Calculated properties

We ran GGA-PBEsol on N on S's site next to Se on S's site in 2H-MoS2 [P63/mmc] (2H polytype, at the measured lattice, charge 0, C1 symmetry) and found that its interatomic distance d_N–Mo from the defect N, averaged over 3 adjacent Mo atoms is 2.001 angstrom.